Calculated properties

At the HSE06 with PBE spin-orbit shift and PBE potential alignment level, Al4AsSb3 on +1%-strained GaIn3As4 (cation first) (remark: positive if it keeps its carrier in the second material) shows a valence-band offset ΔE_v of -0.0682 eV and a conduction band edge offset of 0.950 eV.
According to our DFT code (r2SCAN), GaInP2 on +0%-strained Ga3InAs4 (cation first) (remark: positive if it keeps its carrier in the second material) has a valence-band offset ΔE_v of 0.174 eV and a conduction band edge offset of 0.539 eV.
At the DFT code (PBE) level, MgCdSe2 on +1.5%-strained In2PAs (cation first) (remark: positive if it keeps its carrier in the second material) shows a valence-band offset ΔE_v of 1.25 eV.
At the VASP (PBE) level, InP on InAs at −0.65% strain, cation first (remark: positive if it keeps its carrier in the second material) shows a valence-band offset ΔE_v of 0.236 eV and a conduction band edge offset of 0.512 eV.
At the VASP (LAK) level, Ga3InPAs3 on AlGa3As2Sb2 at −1% strain, anion first (remark: positive if it keeps its carrier in the second material) shows a valence-band offset ΔE_v of 0.346 eV and a conduction band edge offset of 0.0310 eV.
At the DFT code (PBE) level, InP on +0.5%-strained GaInAs2 (cation first) (remark: positive if it keeps its carrier in the second material) shows a valence-band offset ΔE_v of 0.404 eV and a conduction band edge offset of 0.437 eV.
At the VASP (PBE) level, In4P3As on +0.5%-strained GaInAs2 (cation first) (remark: positive if it keeps its carrier in the second material) shows a valence-band offset ΔE_v of 0.301 eV and a conduction band edge offset of 0.290 eV.
At the VASP (LAK) level, Al3InAsSb3 on Ga3InSb4 at −2.2% strain, cation first (remark: positive if it keeps its carrier in the second material) shows a valence-band offset ΔE_v of 0.543 eV and a conduction band edge offset of 0.147 eV.
At the VASP (LAK) level, Al3InAs4 grown anion-first on Ge7Sn that is strained by +1% (remark: positive if it keeps its carrier in the second material) shows a valence-band offset ΔE_v of 0.812 eV and a conduction band edge offset of 1.22 eV.
At the VASP (PBE) level, In4P3As on −1.5%-strained Ga3InAs3Sb (cation first) (remark: positive if it keeps its carrier in the second material) shows a valence-band offset ΔE_v of 0.471 eV and a conduction band edge offset of 0.298 eV.
At the VASP (PBE) level, InAs on +0.25%-strained AlIn3As4 (cation first) (remark: positive if it keeps its carrier in the second material) shows a valence-band offset ΔE_v of -0.213 eV and a conduction band edge offset of -0.324 eV.
According to HSE06 with PBE spin-orbit shift and PBE potential alignment, AlInAs2 on +0%-strained GaInAs2 (cation first) (remark: positive if it keeps its carrier in the second material) has a valence-band offset ΔE_v of 0.229 eV and a conduction band edge offset of 0.579 eV.
At the DFT code (LDA) level, GaSb on +2.1%-strained AlGa3Sb4 (cation first) (remark: positive if it keeps its carrier in the second material) shows a valence-band offset ΔE_v of -0.113 eV and a conduction band edge offset of -0.237 eV.
At the VASP (PBE) level, Ga2AsSb on +0.6%-strained GaInAs2 (cation first) (remark: positive if it keeps its carrier in the second material) shows a valence-band offset ΔE_v of -0.294 eV and a conduction band edge offset of 0.229 eV.
According to our DFT code (PBE), GaInAs2 on +0.8%-strained Ga3InAs4 (cation first) (remark: positive if it keeps its carrier in the second material) has a valence-band offset ΔE_v of -0.0428 eV and a conduction band edge offset of -0.0633 eV.
According to our DFT code (PBE), Al4As3Sb grown anion-first on Ge3Sn that is strained by −1.2% (remark: positive if it keeps its carrier in the second material) has a valence-band offset ΔE_v of 0.785 eV and a conduction band edge offset of 0.750 eV.